Simulation summary

We ran r2SCAN+rVV10 on a wurtzite-type Al$_{0.67}$Sc$_{0.33}$N(0001) capacitor with Ti-terminated TiN(111) electrodes at zero bias (8 cation planes thick, ordered alloy with zigzag chains of the rarer cation, rock-salt TiN strained to fit the film, single domain, with 1/3 F added for each outermost cation at its top interface, polarized toward the top interface, at the interface that the polarization points toward) (remark: not checked against measurements; the electrode is strained by up to 5.6%) and found that its maximum height of the film's N atoms above its outermost cation plane is -0.53 angstrom.